HfSe2/Ga2Se3 heterobilayer with polar α-In2Se3-type Ga2Se3, 1×1 on 1×1 supercell, polar layer strained to match, on reversing its polarization from pointing away from HfSe2 to pointing toward it
functional: HSE06-D3(BJ) on r2SCAN+rVV10 geometries
remark: not checked against measurements
change in the electrostatic potential step (vacuum above minus below): 2.656 V